DFT results

ZnO(10-10) (wurtzite), fluorinated, 11.9 F per square nanometre, surface Zn atom (bonded to O and 2 F, and to N of the adsorbate; 0.2 Å below the adsorbate-free surface's top heavy atom) beside intact adsorbed pyridine, coverage 0.75 per nm² by r2SCAN on r2SCAN+rVV10 geometries (remark: the surface is metastable, as it has a lower form; a bond of the surface opens) -> Bader charge on Zn in the ground state 1.38 e, Q_Bader of Zn (final state, incl. core-hole charge) 1.98 e
interstitial Zn in amorphous Ti35Al15N50, relaxed from the largest voids, mean over sites by r2SCAN (remark: a learned potential made the glass) -> Bader partial charge of zinc at rest, not at the saddle point 0.49 e, volume of the Bader basin of Zn at its resting site 13.7 Å3, magnetic moment on Zn at its relaxed site 0 Bohr magnetons, d_min(Zn–X) at rest, X = any neighbouring atom 2.04 Å
β-Ga2O3 (space group C2/m), Al on Ga's site next to Zn on Ga's site, charge -1, on the Ga site with 6 O at 1.94 to 2.07 Å, atom: Zn with 6 O at 1.99 to 2.23 Å, part of the defect by r2SCAN -> ground-state Bader charge of Zn 1.38 e
OsAl (space group Pm-3m), Zn migration by the vacancy mechanism, on Al's site, paired with a vacancy of Al by r2SCAN (remark: in the lowest pair an atom of Os has filled the Al vacancy and left its own site empty) -> Bader charge on Zn in the most stable configuration 0.39 e, magnetic moment of the zinc atom in the minimum-energy configuration 0 Bohr magnetons, defect relaxation volume in the ground state -1.1 Å3, d_min(Zn-Os) in the lowest-energy configuration 2.59 Å, d_min(Zn-Al) in the lowest-energy configuration 2.91 Å
W (space group Pm-3n), interstitial Zn by r2SCAN -> net Bader charge of zinc -0.63 e, local magnetic moment on Zn 0 Bohr magnetons, trace of the relaxation volume tensor 17.5 Å3, d_min(Zn-W) 2.27 Å
interstitial Zn in amorphous Hf41Si11N48, relaxed from the largest voids, mean over sites by r2SCAN (remark: a learned potential made the glass) -> Bader partial charge of zinc at rest, not at the saddle point -0.14 e, volume of the Bader basin of Zn at its resting site 17.8 Å3, magnetic moment on Zn at its relaxed site 0 Bohr magnetons, d_min(Zn–X) at rest, X = any neighbouring atom 2.13 Å
hydroxylated hexagonal La2O3(0001), with 10.0 OH per nm², Zn atom (in C2H5Zn; bonded to C, and to 3 O of the surface) of the adsorbed product of the step O-H* + ZnEt2 → O-ZnEt* + C2H6, coverage 0.83 per nm² by r2SCAN on r2SCAN+rVV10 geometries (remark: one of several forms of this termination; the surface is metastable, as it has a lower form; the product may have lower forms) -> Bader charge on Zn in the ground state 1.07 e
WC (tungsten carbide) (space group P-6m2), zinc in an interstitial position by r2SCAN -> net Bader charge of zinc 0.06 e, local magnetic moment on Zn 0 Bohr magnetons, trace of the relaxation volume tensor 14.4 Å3, d_min(Zn-C) 1.86 Å, d_min(Zn-W) 2.34 Å
W2C (ditungsten carbide) (space group P-31m), zinc at the tungsten position by r2SCAN -> net Bader charge of zinc 0.60 e, local magnetic moment on Zn 0 Bohr magnetons, trace of the relaxation volume tensor -0.1 Å3, d_min(Zn-C) 2.16 Å, d_min(Zn-W) 2.71 Å
an extra Zn atom in amorphous Na2Si2O5, charge +2, mean over cells by r2SCAN (remark: a learned potential made the glass) -> q_Bader(Zn) at the migration saddle 1.38 e, N↑ − N↓ at the saddle point of migration 0.0 Bohr magnetons, nearest-neighbour distance of Zn at the migration saddle point 1.89 Å, strain energy of the glass at the transition state of migration 4.21 eV
interstitial Zn in amorphous La2O3, charge +2, mean over cells' lowest sites by r2SCAN (remark: a learned potential made the glass) -> Q_B(Zn) 1.20 e, total magnetic moment 0.0 Bohr magnetons
surplus Zn atom in BPSG with three B and two P atoms per 14 Si atoms, charge 0, mean over cells' lowest sites by r2SCAN (remark: the glass is a bond-switching model) -> Q_B(Zn) 1.41 e, total magnetic moment 0.0 Bohr magnetons
HfC (hafnium carbide) (space group Fm-3m), zinc at the hafnium position by r2SCAN -> net Bader charge of zinc 0.99 e, local magnetic moment on Zn 0 Bohr magnetons, trace of the relaxation volume tensor -0.6 Å3, d_min(Zn-C) 2.37 Å